First-principles data

## Cmcm SrSn(010) on P63/mmc WSe2(0001)
r²SCAN+rVV10 results
minimum distance across the interface d_min: 3.15 Å
interfacial dipole energy: -2.09 eV

## Pnma Co2Si(001) on P-3m1 HfS2(0001)
r²SCAN+rVV10 with HSE06 band edges results
remark: this method failed a lab check: a barrier's change between two metals on one substrate
barrier height ΦBn: 0.24 eV
barrier height ΦBp: 1.61 eV

## titanium carbide on a 6H-SiC (000-1) substrate
DFT-r2SCAN results
specific interfacial energy: 1.13 J/m²

## orthorhombic TaVO5 (010) covered by rhombohedral RbSmS2 (0001)
r²SCAN+rVV10 results
work per unit area to separate the interface into two free surfaces: 0.53 J/m²
minimum distance across the interface d_min: 2.82 Å
interfacial dipole energy: -4.50 eV